{"formula": "cubic Co6W6C", "sg": "#227", "xc": "r2SCAN", "single-axis rms displacement u_rms (W, 0 K) [Å]": 0.028, "single-axis rms displacement u_rms (Co, 0 K) [Å]": 0.038, "single-axis rms displacement u_rms (C, 0 K) [Å]": 0.049}
{"formula": "rhombohedral Eu3As2S8", "sg": "#167", "xc": "r2SCAN+rVV10", "single-axis rms displacement u_rms (Eu, 0 K) [Å]": 0.043, "single-axis rms displacement u_rms (As, 0 K) [Å]": 0.044, "single-axis rms displacement u_rms (S, 0 K) [Å]": 0.059}
{"formula": "rhombohedral Y5N", "sg": "#166", "xc": "r2SCAN", "single-axis rms displacement u_rms (Y, 0 K) [Å]": 0.042, "single-axis rms displacement u_rms (N, 0 K) [Å]": 0.062}
{"formula": "ZnFeTi(PO4)3", "sg": "R3c", "xc": "r2SCAN+U", "single-axis rms displacement u_rms (Zn, 0 K) [Å]": 0.050, "single-axis rms displacement u_rms (Fe, 0 K) [Å]": 0.039, "single-axis rms displacement u_rms (Ti, 0 K) [Å]": 0.038, "single-axis rms displacement u_rms (P, 0 K) [Å]": 0.039, "single-axis rms displacement u_rms (O, 0 K) [Å]": 0.059}
{"formula": "CaFe2O4-type magnesium aluminate", "xc": "r2SCAN", "single-axis rms displacement u_rms (Mg, 0 K) [Å]": 0.054, "single-axis rms displacement u_rms (Al, 0 K) [Å]": 0.041, "single-axis rms displacement u_rms (O, 0 K) [Å]": 0.049}
{"formula": "hexagonal boron trichloride (BCl3)", "sg": "#176", "xc": "r2SCAN+rVV10", "single-axis rms displacement u_rms (B, 0 K) [Å]": 0.072, "single-axis rms displacement u_rms (Cl, 0 K) [Å]": 0.077}
{"formula": "monoclinic Cr2Y2C3", "sg": "#12", "xc": "r2SCAN", "single-axis rms displacement u_rms (Y, 0 K) [Å]": 0.036, "single-axis rms displacement u_rms (Cr, 0 K) [Å]": 0.037, "single-axis rms displacement u_rms (C, 0 K) [Å]": 0.058}
{"formula": "orthorhombic CBTSe (BaCu2SnSe4)", "sg": "#40", "xc": "r2SCAN+rVV10", "single-axis rms displacement u_rms (Ba, 0 K) [Å]": 0.042, "single-axis rms displacement u_rms (Cu, 0 K) [Å]": 0.054, "single-axis rms displacement u_rms (Sn, 0 K) [Å]": 0.039, "single-axis rms displacement u_rms (Se, 0 K) [Å]": 0.044}
{"formula": "rhombohedral BiLa6O12", "sg": "#148", "xc": "r2SCAN", "single-axis rms displacement u_rms (La, 0 K) [Å]": 0.034, "single-axis rms displacement u_rms (Bi, 0 K) [Å]": 0.027, "single-axis rms displacement u_rms (O, 0 K) [Å]": 0.061}
{"formula": "Y4Al2O9", "sg": "P21/c", "xc": "r2SCAN", "single-axis rms displacement u_rms (Y, 0 K) [Å]": 0.036, "single-axis rms displacement u_rms (Al, 0 K) [Å]": 0.042, "single-axis rms displacement u_rms (O, 0 K) [Å]": 0.057}
{"formula": "TlHgAsS3", "sg": "Cmce", "xc": "r2SCAN+rVV10", "single-axis rms displacement u_rms (Tl, 0 K) [Å]": 0.048, "single-axis rms displacement u_rms (Hg, 0 K) [Å]": 0.047, "single-axis rms displacement u_rms (As, 0 K) [Å]": 0.047, "single-axis rms displacement u_rms (S, 0 K) [Å]": 0.058}
{"formula": "MnTiO4", "sg": "P21/c", "xc": "r2SCAN+U", "single-axis rms displacement u_rms (Mn, 0 K) [Å]": 0.034, "single-axis rms displacement u_rms (Ti, 0 K) [Å]": 0.041, "single-axis rms displacement u_rms (O, 0 K) [Å]": 0.052}